Computed values

Within transition-state theory on ωB97M-V//r2SCAN+rVV10, the reaction NH2* + MeSO3H → O3SMe* + NH3 (MeSO3H = methanesulfonic acid) on a-Si3N4 with 4.3 NH2/nm² and 4.3 NH/nm² (1.16 nm² slab cell, gas phase at 10 Pa) (remark: not checked against measurements; its edge-sharing tetrahedra may be unusually reactive; one patch of a glass that a learned potential made; the slab has a lower form) is found to have an Arrhenius desorption energy E_des of the gaseous product, T = 250 °C of 0.24 eV and a base-10 logarithm of the product desorption rate constant in s⁻¹ at 250 °C of 12.3.
Within transition-state theory on optB88-vdW//r2SCAN+rVV10, the reaction C5H15N2Si* + H* → CH4 + C4H12N2Si* at a full inhibitor layer of tris(dimethylamino)(methyl)silane (bound by SiMe(NMe2)3 + H* → SiC5H15N2* + C2H7N; 1.4 per nm²) on amorphous SiO2 with 4.1 OH per nm² (1.45 nm² cell) (remark: r2SCAN+rVV10 missed its lab check on layers' densities and losses; one patch of a glass that a learned potential made; the slab has a lower form) is found to have an Arrhenius desorption energy E_des of the gaseous product, T = 250 °C of 0.13 eV and a base-10 logarithm of the product desorption rate constant in s⁻¹ at 250 °C of 11.0.
The reaction O-H* + Hf(NEtMe)4 → O-Hf(NEtMe)3* + HNEtMe (Hf(NEtMe)4 = tetrakis(ethylmethylamido)hafnium) at a full inhibitor layer of (dimethylamino)trimethylsilane (bound by SiMe3(NMe2) + H* → SiC3H9* + C2H7N; 2.5 per nm²) on a-HfO2 with an OH site density of 6.7 sites/nm² (1.19 nm² slab cell, gas phase at 10 Pa) was studied in transition-state theory on r2SCAN+rVV10 (remark: not checked against measurements; a surface atom is drawn up, over an unknown barrier; one patch of a glass that a learned potential made; other bonds change too; with estimated vibrations), where its Arrhenius desorption energy E_des of the gaseous product, T = 250 °C equals 0.96 eV, its log10 of the attempt frequency for desorption of the volatile product in s⁻¹ at 250 °C equals 16.5 and its base-10 logarithm of the product desorption rate constant in s⁻¹ at 250 °C equals 7.3.
The reaction C4H11O3Si* + H* → C4H10 + H2O3Si* at a full inhibitor layer of butyltrihydroxysilane (bound by Si(nBu)(OH)3 + OH* → SiC4H11O3* + H2O; 3.6 per nm²) on a-Al2O3 with an OH site density of 7.2 sites/nm² (1.11 nm² surface unit cell) was studied in transition-state theory on ωB97M-V//r2SCAN+rVV10 (remark: r2SCAN+rVV10 missed its lab check on layers' densities and losses; one patch of a glass that a learned potential made; the slab has a lower form), where its Arrhenius desorption energy E_des of the gaseous product, T = 250 °C equals 0.33 eV and its base-10 logarithm of the product desorption rate constant in s⁻¹ at 250 °C equals 12.2.